Calculated properties

Compound; Space group; Method; Modulus of rigidity [GPa]; Tensile modulus [GPa]; Poisson coefficient; Volumetric mass density [g/cm3]; Modulus of hydrostatic compression [GPa]; Universal anisotropy index A^U
Cu4MgP2; R-3m, No. 166; r2SCAN meta-GGA; 18.5; 52.4; 0.42; 5.91; 102; 8.5
TmCoGa5; P4/mmm; r2SCAN meta-GGA; 61.5; 153; 0.24; 8.27; 100; 0.09